Calculated properties

formula; system; theory; remark; reaction threshold energy from thermochemistry at 0 K [eV]
dissociative electron ionisation of an isolated SiH2Cl molecule giving neutral SiHCl, H⁺ and 2 outgoing electrons; -; ωB97M-V//ωB97X-D3(BJ); not checked against measurements; 15.82
the gas-phase dissociative electron attachment e⁻ + PFCl2 → PFCl⁻ + Cl; -; CCSD(T)//ωB97X-D3(BJ); not checked against measurements; 2.22
the gas-phase ion-pair formation e⁻ + RuFCl3 → RuFCl2⁺ + Cl⁻ + e⁻; -; r²SCAN-D4//ωB97X-D3(BJ); "not checked against measurements; a ground state's spin is unsure"; 8.47
dissociative electron ionisation of an isolated Al(OH)3 molecule into Al(OH)2⁺, neutral OH and 2 outgoing electrons; -; PBE0-D3(BJ)//ωB97X-D3(BJ); "not checked against measurements; a structure keeps a stray imaginary mode"; 12.65
gas-phase ion-pair formation e⁻ + GaCl2(NEt2) → GaCl(NEt2)⁺ + Cl⁻ + e⁻; -; ωB97M-V//ωB97X-D3(BJ); not checked against measurements; 7.45
gas-phase dissociative electron attachment e⁻ + BF3(PMe3) → BF2(PMe3) + F⁻; -; r²SCAN-D4//ωB97X-D3(BJ); not checked against measurements; 3.45
dissociative electron ionisation of an isolated C2F3I molecule giving neutral CF2CI, F⁺ and 2 outgoing electrons; parent molecule: trifluoroiodoethylene; PBE0-D3(BJ)//ωB97X-D3(BJ); -; 22.24
dissociative electron ionisation of an isolated SnCl4(OH2) molecule giving neutral SnCl3(OH2), Cl⁺ and 2 outgoing electrons; -; ωB97M-V//ωB97X-D3(BJ); not checked against measurements; 16.46
the gas-phase dissociative electron attachment e⁻ + CH3CHF2 → CH3CHF⁻ + F; parent molecule: 1,1-difluoroethane; PBE0-D3(BJ)//ωB97X-D3(BJ); not checked against measurements; 5.15
the gas-phase dissociative ionization e⁻ + Mo(iPr)F5 → Mo(iPr)F4 + F⁺ + 2 e⁻; -; r²SCAN-D4//ωB97X-D3(BJ); not checked against measurements; 21.30
O⁻ production by DEA to gas-phase CrOBr2 with CrBr2 as the neutral fragment; -; ωB97M-V//ωB97X-D3(BJ); "not checked against measurements; unsure, as CCSD(T) disagrees"; 2.86
gas-phase dissociative electron attachment e⁻ + TiMeCl3 → TiCl3 + CH3⁻; -; ωB97M-V//ωB97X-D3(BJ); not checked against measurements; 2.06
electron-impact fragmentation of SnH3(CF3) gas into the positive ion SnH3⁺ and the negative ion CF3⁻; -; CCSD(T)//ωB97X-D3(BJ); not checked against measurements; 8.73
SiF2⁻ + I dissociation channel of electron attachment to an isolated SiF2I molecule; -; CCSD(T)//ωB97X-D3(BJ); not checked against measurements; 0.81
gas-phase dissociative electron attachment e⁻ + Nb(NtBu)(OH)2 → Nb(OH)2⁻ + NtBu; -; ωB97M-V//ωB97X-D3(BJ); not checked against measurements; 4.58
formation of the AlI⁺/H⁻ ion pair in electron collisions with free AlHI molecules; -; B2GP-PLYP-D3(BJ)//ωB97X-D3(BJ); not checked against measurements; 9.63